Simulation summary

With a mean-field microkinetic model on RPBE//rev-vdW-DF2 (worse than guessing on published processes), we obtain for HfN-on-HfN(100) thermal ALD (Hf/N-terminated starting surface, HfCl4 pulse then (CH3)3CNH2 pulse) (doses: 10 Pa for 2 s then 100 Pa for 10 s, with 5 s purges) (remark: this model missed its lab check; the model lacks some of a nitride's states, so a lack of growth may be false; no growth of HfN; that may be false, as this functional puts deposition too far uphill) a net per-cycle Hf growth at 100 °C of 0.00 atoms/nm², a net per-cycle N growth at 100 °C of 0.00 atoms/nm², a net per-cycle Hf growth at 200 °C of 0.00 atoms/nm², a net per-cycle N growth at 200 °C of 0.00 atoms/nm², a net per-cycle Hf growth at 300 °C of 0.00 atoms/nm² and a net per-cycle N growth at 300 °C of 0.00 atoms/nm².